Q: What does rev-vdW-DF2 give for CdPb2Te3 (space group C2)?
A: The bulk modulus is 32 GPa.

Q: What does PET-OMat-S (machine-learned potential) give for Li2IrMoO6 (space group R3)?
A: The bulk modulus is 153 GPa.

Task: estimate the SevenNet-0 (machine-learned potential) result for Mg6S2SeTe3 (space group Cm).
Answer: bulk modulus 40 GPa

Task: estimate the PET-OMat-S+D3(BJ) (machine-learned potential) result for HgZn3S4 (space group P3m1).
Answer: bulk modulus 70 GPa